DFT results

formula, symmetry, functional, remark, enthalpy of formation [eV atom⁻¹]
MnCoRhSn, "Pmmm, No. 47", r2SCAN, doubtful: it relaxed to a cell whose proportions differ from the given one's by over 8%, -0.29
AuSn2Sb, "R-3m, No. 166", HSE06, -, -0.01
ZrNbW2N2, "Amm2, No. 38", PBEsol, -, -0.68
Ti2ZnN, "R-3m, No. 166", RPA@r2SCAN, -, -1.02
Cd6S3Se2Te, "R3m, No. 160", AM05, doubtful: it includes the strain energy of another functional's geometry, -0.53
NbRu7, "P-6m2, No. 187", HSE06, -, 0.03
RhPdAg4, Pmmm, LDA, -, 0.12
ZrWS2Te2, "P3m1, No. 156", optB88-vdW, -, -0.76
W2RuIr, "I4/mmm, No. 139", HSE06, -, -0.15
V4Ni, "C2/m, No. 12", MACE-MPA-0 (machine-learned potential), -, -0.07
Sc5Co4Ni, "P4/mmm, No. 123", r2SCAN, -, -0.37
Ca2RuZn3, "R-3m, No. 166", SG4, -, -0.19
TiNb2AlC3, "R3m, No. 160", OFR2, doubtful: it includes the strain energy of another functional's geometry, -0.43
Mg2CdZn3Te6, "P3m1, No. 156", LDA, -, -0.53
V4C3, "C2/m, No. 12", PET-MAD-S 1.6 (machine-learned potential), -, -0.60
WIr5, "Cmmm, No. 65", LDA, -, -0.22